Sr₂MnO₄, (001) film, thickness ≈ 12 Å by PBE (remark: not the ground state) -> lattice constant a 3.836 Å, mean NN distance 2.112 Å, distance between the outermost atomic planes 10.19 Å